Task: estimate the spin-polarized r2SCAN+rVV10 on geometries relaxed without spin result for a shorted capacitor of wurtzite Al0.67Sc0.33N (0001) between Pt(111) electrodes (8 cation planes thick, ordered alloy with zigzag chains of the rarer cation, fcc Pt strained to fit the film, abrupt single-domain model, polarized from bottom to top, with one added N atom in the layer of cation plane 4 from the bottom, one per 55 Å², neutral cell) (remark: not checked against measurements).
Answer: defect formation energy of the additional N, from N<sub>2</sub> at 0 K, without corrections 3.09 eV

Task: estimate the r2SCAN+rVV10 result for PH3 adsorbed on bare monoclinic WO3(001) (coverage 0.92 per nm², intact).
Answer: distortion energy of the surface on adsorption 0.18 eV, ΔE<sub>def</sub> of the adsorbate 0.08 eV, adsorbate-surface interaction energy E<sub>int</sub> at the adsorbed geometry -1.16 eV, E<sub>c</sub>^nl contribution to E<sub>ads</sub> -0.23 eV, ΔZPVE upon adsorption 0.09 eV and maximum adsorbate vibrational wavenumber (harmonic approximation) 2491 cm^-1

Q: What does r2SCAN+rVV10+SOC give for an adatom of F on free-standing puckered monolayer GeSe (remark: one charge is never the lowest in HSE06 (negative U); such values missed their lab check)?
A: The (+/0) CTL above the VBM is 0.54 eV, the (+/0) CTL below the CBM is 1.03 eV, the (+1/0) transition level referenced to vacuum is -4.43 eV, the (0/-) CTL above the VBM is 0.45 eV, the (0/-) CTL below the CBM is 1.11 eV and the (0/-1) transition level referenced to vacuum is -4.52 eV.

Task: estimate the HSE06 (relaxed in HSE06) result for substitutional F at the O site in a-InGaZnO with In:Ga:Zn = 1:4:1 (at an O site originally bonded to Ga at 1.81 Å, Ga at 1.93 Å, Ga at 1.94 Å, Fermi level at the conduction band minimum, against ½F2 and ½O2) (remark: a learned potential made the glass; not checked against measurements; one site in one model).
Answer: energy of formation for charge state +1 -0.25 eV

Task: estimate the DD-PBE0 on HSE06 geometries result for the Tc<sub>Ge</sub> defect in tetragonal GeO<sub>2</sub> (charge -1, spin 1, about D2h symmetry, nucleus: Tc with 6 O at 2.00 to 2.01 Å, part of the defect and with the most spin).
Answer: site spin magnetisation (Voronoi-cell integration) 1.625 electrons

Q: What does LC-ωPBE-D3(BJ)/SMD//B3LYP-D4 give for the aqueous cleavage of the Ti-N bond of Ti(OH)3-NHTi(OH)3 (a cluster model of the oxidised surface of a nitride of Ti) by H3PO4 (3 further explicit waters, etchant at 1 mol/L, a path on which the metal first binds the new group) (remark: this method missed its lab check; no saddle was found, so a constrained structure stands in for it; includes the metal's uptake of water; the metal may hold too few waters; forms with a further bridge, which can be much lower, were left out)?
A: The G<sub>rel</sub> of transition state 2 (H transfer and Ti–N bond rupture, 25 °C, zero at the isolated reactants) is -33.7 kJ mol⁻¹.

Task: estimate the PBEsol result for the Ir_2 cluster on fluorinated α-Al<sub>2</sub>O<sub>3</sub>(0001) (15.3 bridging F/nm²) (unreacted with the surface) (remark: the same calculation in r2SCAN+rVV10 missed its lab check).
Answer: total energy difference, heaped or upright configuration minus flat-lying configuration -0.17 eV

Task: estimate the PBEsol result for the band of the symmetric Si-C stretch of CH3 bonded to Si (mixed with the symmetric Si-O stretch of O bonded to two Si; one mode per cell) at the reacting site before the step O-SiMe3* + SiCl4 → O-SiCl3* + SiMe3Cl (earlier: SiMe3(NMe2) binds at O-H and loses NMe2 as HNMe2) on α-cristobalite SiO2(101) with 4.9 single silanols per nm² (1.6 nm² cell) (remark: such values missed their lab check in r2SCAN+rVV10; less sure, as it couples to atoms that were held).
Answer: harmonic frequency ω 586 cm^-1

Task: estimate the LAK with a full core hole on r2SCAN geometries result for an O atom (neighbours Ga at 1.88 Å (which has 5 O), Ga at 2.08 Å (5 O), In at 2.17 Å (5 O), In at 2.34 Å (5 O); 1.56 Å from the defect) at an O vacancy (charge +2; the missing O was bonded to 2 In and 1 Ga; nearest metals Ga at 2.0 Å, In at 2.1 Å, In at 2.5 Å, In at 3.0 Å and In at 3.2 Å) in amorphous In-Ga mixed oxide with a molar In-to-Ga ratio of 1:2 (1 eV broadening, energy scale calibrated to ZnO's measured peak) (remark: not checked against measurements; a learned potential made the glass).
Answer: oxygen K-edge photoabsorption cross section at peak 1 of 3 1.29 Mb, X-ray absorption cross-section σ at the 2nd of 3 O K-edge peaks 0.71 Mb and O K-edge absorption cross section at the 3rd of 3 peaks 0.36 Mb

Task: estimate the r²SCAN result for the (P<sub>Si</sub>–N<sub>C</sub>) defect complex in 4H-SiC (4H polytype, charge 0, Cs symmetry, local vibrational mode: the 2nd highest of 3, mostly of atoms other than the defect's P and N, in a phonon gap) (remark: its lab check passed, but had no case like this).
Answer: isotopic shift Δω in the harmonic approximation (¹³C relative to ¹²C at a site 1.80 Å from the P of the defect) -6.4 cm^-1

Q: What does r²SCAN give for an O atom (bonded to 2 In and 2 Zn; 3.01 Å from the defect) at an O vacancy holding one H (charge +1; as H on metal; the missing O was bonded to 3 Zn; nearest metals Zn at 1.7 Å, Zn at 1.8 Å, Zn at 2.7 Å, Zn at 2.9 Å and Zn at 3.2 Å) in amorphous In-Zn mixed oxide with a molar In-to-Zn ratio of 1:2 (remark: not checked against measurements; a learned potential made the glass; without the cell's charged background, about 0.2 eV higher per unit of positive charge; with the core hole its sign may differ)?
A: The initial-state contribution to the O 1s binding energy shift from the average over O atoms in the defect-free film is 0.22 eV and the initial-state O 1s core-level shift (CLS) from the same atom's binding energy in the pristine structure is -0.07 eV.

Q: What does HSE06 on r2SCAN geometries give for a Ga atom (bonded to 4 O; 3.36 Å from the defect) at an O vacancy (charge +2; the missing O was bonded to 1 In and 2 Ga; nearest metals Ga at 2.4 Å, In at 2.5 Å, Ga at 3.4 Å, In at 3.4 Å and Ga at 3.4 Å) in non-crystalline In–Ga–Zn oxide with [In]:[Ga]:[Zn] = 2:3:1 (remark: such values missed their lab check; a learned potential made the glass; includes a lasting rearrangement of the glass)?
A: The ⁷¹Ga QCC (C_Q) is 16.5 MHz.

Q: What does harmonic transition-state theory on optB88-vdW//rev-vdW-DF2 give for the reaction Ni(CH3N(CH3)CH2CHN(CH3)CH3)Cl2* → NiCl2* + CH3N(CH3)CH2CHN(CH3)CH3* on Ni(111) (remark: the same calculation in rev-vdW-DF2 missed its lab check on barriers; the barrier may be far too high, as the path may not begin at the reactant's lowest pose)?
A: The log10(k<sub>f</sub>/s⁻¹) at 200 °C is 3.0, the log10(k<sub>f</sub>/s⁻¹) at 300 °C is 4.7, the log10(k<sub>f</sub>/s⁻¹) at 400 °C is 6.0 and the log10(k<sub>rev</sub>/s⁻¹) at 300 °C, per site at unit coverages is 5.1.

Task: estimate the rev-vdW-DF2//r2SCAN+rVV10 result for SiH2(NEt2)2 adsorbed on bare rutile SnO2(110) (coverage 0.58 per nm², reacted: its Si on 1 O, rearranged, and in the adsorbate 1 Si-H bond opened and 1 N-H bond formed) (remark: not checked against measurements; electrons probably enter the slab's conduction band, so it's sensitive to the cell and method; depends on the slab's thickness; other products may be lower).
Answer: reactive adsorption energy from the gas (negative if exothermic) -4.63 eV

Q: What does HSE06 give for a regular Si-O bond near the interface of SiO<sub>2</sub>-covered polar 4H-SiC faces (model 3) (0.2 Å into the amorphous SiO2 from interface 1, the Si face, (0001), of 4H-SiC against SiO2, total charge 0, reaction: Si-O + HF → Si-F + H-O) (remark: one path at one site in one model; not checked against measurements)?
A: The energy barrier from the initial state to the transition state is 0.79 eV, the reverse reaction barrier is 1.61 eV and the reaction energy is -0.82 eV.

Q: What does ωB97X-D3(BJ) give for the gas-phase abstraction SiCl(CH3)3 + GeH3 → Si(CH3)3 + GeH3Cl?
A: The Si–Cl interatomic distance for the bond that reacts in the first reactant is 2.08 angstrom, the BO_Mayer(Si–Cl) of the reacting bond in reactant 1 is 1.09 and the Hirshfeld atomic charge on silicon in reactant 1 is 0.39 e.

Q: What does r2SCAN+rVV10 give for the reaction N-InMe2* + N2H4 → N-InMe(NHNH2)* + CH4 (co-reactant's ligand exchange; following N-H* + InMe3 → N-InMe2* + CH4; the grafted In is bonded to one N and two NH2 of the surface) on β-Si3N4(0001) with 6.0 NH2 and 6.0 NH per nm² (1.50 nm² cell)?
A: The computed thin-slab band gap including surface states before the reaction is 3.73 eV, the computed band gap of the thin slab at the transition state (surface states included) is 3.00 eV and the computed thin-slab E<sub>g</sub> including surface states after reaction and desorption of any gaseous byproduct is 3.54 eV.

Q: What does RPBE//r2SCAN+rVV10 give for the reaction Cu(py)2* + I* → Cu vacancy + CuI(py)2(g) (py = pyridine) at a top Cu atom (originally bonded to 3 I) on CuI(110) (1.52 nm² cell) (remark: not checked against measurements; a state may be metastable; crowded by its periodic images; includes a rearrangement of the surface; the vacancy's form may be peculiar to r2SCAN+rVV10)?
A: The E<sub>des</sub> of the etch product is 0.15 eV.

Q: What does r²SCAN give for interstitial Co in ceria (CeO2) [Fm-3m]?
A: The nearest-neighbour Co–O distance, charge state +4 is 1.87 angstrom, the nearest-neighbour Co–O distance, charge state +2 is 2.24 angstrom and the nearest-neighbour Co–O distance, charge state +1 is 2.10 angstrom.

Q: What does ωB97M-V/SMD//B3LYP-D4 give for the Zr–N hydrolysis step in wet etching of surface-oxidized zirconium nitride by pure water (ZrF<sub>3</sub>-NH<sub>2</sub> cluster) (3 further explicit waters, in pure water, hydrolysis) (remark: this method missed its lab check; the metal has fewer neighbors than in many solids, so may react far more easily than its film; the metal may hold too few waters; ωB97M-V's barriers on metals are below measured ones)?
A: The ΔG‡ component at 25 °C from the electronic energy in vacuum is 84.6 kJ mol⁻¹, the continuum solvation component of the Gibbs free energy barrier at 25 °C is -47.0 kJ mol⁻¹, the contribution of the zero-point energy change to the free energy of activation at 25 °C is 2.9 kJ mol⁻¹, the ΔH<sub>therm</sub> contribution to ΔG‡(25 °C) is -3.1 kJ mol⁻¹ and the entropic contribution (−TΔS‡) to the Gibbs free energy of activation at 25 °C is 8.5 kJ mol⁻¹.

Q: What does r2SCAN+rVV10 give for the reaction GaCl3(g) + NH2* → NH(GaCl2)* + HCl(g) (exchange with a surface group; the two bonds swap partners) at a surface In atom on otherwise H-covered InN(0001) (H on three top atoms in four, a neighbouring In bears H, 1.30 nm² cell) (remark: the surface rearranged as it relaxed)?
A: The ΔE<sub>ZPE</sub> of adsorption, prior to reaction is 0.04 eV.

Q: What does RPBE ΔSCF on r2SCAN+rVV10 geometries give for an In atom (bonded to Cl, and to Si of the surface) of intact adsorbed InCl3 on clean NiSi(010) slab (Miller indices referred to the Pnma cell with b shortest) (coverage 0.89 per nm²) (remark: its lab check passed, but had no case like this; the thin slab distorts; the surface is metastable, as it has a lower form; partly dissociated, with a bond stretched by over 18%; its calibration, in a metal, may not carry over; at best metastable, as a reacted form is lower)?
A: The In 3d5/2 binding energy (referenced to the Fermi level, calibrated to one measured line) is 444.33 eV.

Q: What does r2SCAN+rVV10 give for the band of the symmetric stretch of H bonded to Mo and Si (mixed with the antisymmetric stretch of H bonded to Mo and Si; 2 modes per cell) at the reacting site after the step SiH2Cl2 → SiH2Cl* + Cl* on bare Mo(110) (1.1 nm² cell) (remark: such values missed their lab check in r2SCAN+rVV10; the product may have lower forms)?
A: The harmonic frequency ω of the band's lowest-frequency mode is 1533 cm^-1 and the upper end of the band's harmonic frequency range is 1547 cm^-1.

Q: What does optB88-vdW//rev-vdW-DF2 give for the reaction Ni(CH3CH(CH2)CH3)(tmeda)Cl* → Ni(CH3C(CH2)CH3)(tmeda)Cl* + H* on Al-terminated Ni2Al3(10-11) (tmeda: tetramethylethylenediamine) (remark: the same calculation in rev-vdW-DF2 missed its lab check; further bonds break past the saddle)?
A: The activation energy (E<sub>a</sub>) relative to the adsorbed reactant state is 0.79 eV.

Q: What does r2SCAN ΔSCF on r2SCAN+rVV10 geometries give for a Si atom (bonded to 2 H, and to 2 Si and Ti of the surface) of intact adsorbed SiH2 on clean C54-TiSi<sub>2</sub>(001) slab (coverage 0.64 per nm²) (remark: its lab check passed, but had no case like this; the thin slab distorts; the surface is metastable, as it has a lower form)?
A: The Si 2p3/2 binding energy (referenced to the Fermi level, calibrated to one measured line) is 99.71 eV, the Si 2p3/2 CLS relative to the substrate component is 0.73 eV, the initial-state Si 2p3/2 chemical shift referenced to the substrate signal is 0.46 eV and the screening component of the substrate-referenced silicon 2p3/2 binding-energy shift is 0.27 eV.

Q: What does r2SCAN with a full core hole give for an O atom (neighbours Ga at 2.01 Å (which has 4 O), Ga at 2.01 Å (4 O), Zn at 2.06 Å (4 O), Zn at 2.14 Å (4 O); 2.21 Å from the defect) at an O vacancy (charge +2; the missing O was bonded to 1 In, 1 Ga and 2 Zn; nearest metals Zn at 2.1 Å, Zn at 2.2 Å, In at 2.4 Å, Ga at 2.5 Å and In at 3.0 Å) in amorphous In-Ga-Zn oxide (In:Ga:Zn = 2:1:3) (1 eV broadening, energy scale calibrated to ZnO's measured peak) (remark: not checked against measurements; a learned potential made the glass)?
A: The O K-edge peak absorption cross section (single peak) is 1.83 Mb.

Q: What does HSE06 give for an interstitial O defect in the near-interface region of a HfO<sub>2</sub>/SiO<sub>2</sub>/Si<sub>0.75</sub>Ge<sub>0.25</sub>(001) stack with the Si<sub>0.75</sub>Ge<sub>0.25</sub> strained to match Si (0.0 Å into the Si0.75Ge0.25 from interface 1, the upper (001) face of Si0.75Ge0.25 against SiO2, bonded to 2 Si at charge 0, bonded to 2 Si at charge -2) (remark: one site in one model; the defect moves or rebonds away from this site)?
A: The total spin magnetic moment (q = 0) is 0.00 μ_B, the shortest bond distance from the O atom, to a neighbouring Si, charge state 0 is 1.617 angstrom and the IAO partial charge on O (charge state 0) is -0.91 e.

Task: estimate the HISS result for the (V<sub>Ga</sub>–S<sub>O</sub>) defect complex in β-Ga<sub>2</sub>O<sub>3</sub> (on the Ga site with 4 O neighbours at a mean 1.84 Å and the O site with 3 Ga neighbours at a mean 1.87 Å, net spin 1 μB at charge 0 and 0 μB at charge -1) (remark: the same atoms are lower as another defect).
Answer: configuration-coordinate difference ΔQ between the q = 0 and q = -1 equilibrium geometries 3.62 amu^½ Å and maximum atomic displacement between charge states 0 and -1 0.31 angstrom

Task: estimate the HISS result for the (Si<sub>Hf</sub>–Nb<sub>Hf</sub>) defect complex in monoclinic HfO<sub>2</sub> [#14] (net spin 1 μB at charge 0 and 2 μB at charge -1, in a metastable form at charge 0) (remark: such values missed their lab check).
Answer: emission FWHM at 0 K for electron capture in charge state 0 0.57 eV

Q: What does optB88-vdW//rev-vdW-DF2 give for the surface reaction CH<sub>3</sub>C(CH)NCCHN_ads → CH<sub>2</sub>C(CH)NCCHN_ads + H_ads on CoSi<sub>2</sub>(110), Co/Si termination (remark: not checked against measurements)?
A: The reaction energy at infinite separation of the adsorbed species is 0.47 eV.

Task: estimate the r²SCAN result for interfacial diffusion of Cl along the N-terminated Ir(111)–TiN(111) coincidence boundary (matched at 16:13 surface cells, rotated by 13.9°, TiN strained by 0.8% and 0.8%) (remark: this method missed its lab check; an idealized interface).
Answer: ΔE<sub>sub</sub> of Cl relative to the most stable Cl state there 0.00 eV, relative energy of the substitutional Cl–vacancy pair on Ir sites, referenced to the most stable Cl state there 0.90 eV and energy of the Cl interstitial/interstitialcy relative to the lowest-energy Cl configuration there 0.84 eV

Task: estimate the r2SCAN+rVV10 result for the band of the antisymmetric deformation of GeH3 bonded to Si (one mode per cell) at the reacting site after the step Ge2H6(g) → GeH3* + GeH3* (at neighbouring atoms of two dimers in one row (bare Si and bare Ge)) on otherwise H-covered Si(001)-2×1 (2.4 nm² cell) (remark: not checked against measurements; the product may have lower forms).
Answer: infrared band strength per cell for out-of-plane polarisation 1.7 km/mol